Calculations on the SbCl(NCO) + Cl channel of gas-phase SbCl2(NCO) dissociation with B2GP-PLYP-D3(BJ)//ωB97X-D3(BJ) (remark: not checked against measurements) yield a bond dissociation energy at 0 K of 3.35 eV.
Calculations on the reaction Mo(HF)(NH)F5* → Mo(NH)F5* + HF* on Mo/N-terminated β-Mo2N(001) with harmonic transition-state theory on RPBE//rev-vdW-DF2 (remark: only an estimate, as no saddle converged) yield a log10 of the backward rate constant in s⁻¹ (300 °C, per site at unit coverages) of 10.5.
Calculations on an In atom (neighbours O at 2.13, 2.14, 2.14, 2.23 and 2.29 Å; H at 1.90 Å; nearest metal Zn at 2.99 Å; 1.9 Å from the defect) at interstitial H (charge -1; as H on metal; nearest metals In at 1.9 Å, In at 1.9 Å, Ga at 3.2 Å, Ga at 3.2 Å and Zn at 3.3 Å) in InGaZnO4 (amorphous, low density, 4.75 g/cm³) with DFT-r2SCAN (remark: such values missed their lab check, which had only other elements; a learned potential made the glass; usually not the lowest form at this charge; includes a lasting rearrangement of the glass; the sign means little, as η is near 1) yield a quadrupole coupling C_Q of ¹¹⁵In of 75 MHz and a field-gradient asymmetry η of 0.89.
With DFT-r2SCAN, we obtain for an O atom (bonded to 2 Ga and 1 Zn; 3.49 Å from the defect) at an O vacancy (charge +2; the missing O was bonded to 1 Ga and 2 Zn; nearest metals Zn at 2.1 Å, Ga at 2.5 Å, Zn at 2.5 Å, Ga at 2.6 Å and Ga at 3.7 Å) in amorphous Ga-Zn oxide (Ga:Zn = 1:2) (remark: not checked against measurements; a learned potential made the glass; without the cell's charged background, about 0.2 eV higher per unit of positive charge; with the core hole its sign may differ) an initial-state O 1s binding-energy shift (relative to its element's mean in the defect-free film) of -0.12 eV and an initial-state O 1s binding-energy shift (relative to the same atom without the defect) of -0.11 eV.